We ran DFT (PBEsol) on Fe on Cu's site in CuAl2 [I4/mcm] (remark: not checked against measurements; it's magnetic in only some functionals) and found that its formation energy relative to that of Fe's most stable site (extreme Cu-rich limit, where a native defect costs no energy) is 0.00 eV, its formation energy relative to that of Fe's most stable site (extreme Al-rich limit, where a native defect costs no energy) is 0.00 eV and its formation energy relative to that of Fe's most stable site (chemical potentials midway between their two extremes) is 0.00 eV.
When interstitial Fe in cobalt disilicide [Fm3̄m] is calculated with DFT (PBEsol) (remark: not checked against measurements), the formation energy relative to that of Fe's most stable site (extreme Co-rich limit, where a native defect costs no energy) is 0.00 eV, the formation energy relative to that of Fe's most stable site (extreme Si-rich limit, where a native defect costs no energy) is 0.21 eV and the formation energy relative to that of Fe's most stable site (chemical potentials midway between their two extremes) is 0.00 eV.